- wolframite-type NiMoO4, Ca atom occupying a Mo lattice site, 25% Ca doping: DFT-r2SCAN (remark: not the ground state) net spin moment of the cell 4 μB, largest spin moment on one atom 0.995 μB
- HfSn4SSe9, Cl atom occupying a Se lattice site (site 2 of 9) in a sheet, 1/18 substitution: mBEEF (remark: doubtful) net spin moment of the cell 0.333 μB, largest spin moment on one atom 0.036 μB
- triclinic BaAg2SiSTe3 (space group P1, triclinic), Bi atom occupying a Te lattice site (site 3 of 3), 16.7% Bi doping: DFT (LDA) (remark: doubtful) net spin moment of the cell 0.400 μB, largest spin moment on one atom 0.089 μB
- trigonal In2GaAl3P6 (indium gallium aluminum phosphide) (space group P3m1, trigonal), neutral In vacancy (site 2 of 2), 36-atom supercell: revTPSS (remark: doubtful) net spin moment of the cell 1 μB